First-principles data

Calculations on SnGeO2 in Cmc21 with vdW-DF-cx yield a volume of 15.9 Å³/atom.

With DFT-PBEsol, we obtain for ordered W₀.₆Mo₀.₄N in Amm2 (biaxially strained by -0.8% in the (100) plane) (remark: doubtful) an energy relative to the unstrained cell of 3.244 meV/atom.

Calculations on ordered Ni₂Ge₀.₂₅Si₀.₇₅ in Imm2 (under 4 GPa) with DFT-r2SCAN yield a volume of 10.7 Å³/atom.

Calculations on β′-AgZn in Pm-3m with DFT (LDA) yield a Poisson's ratio (Hill average) of 0.395.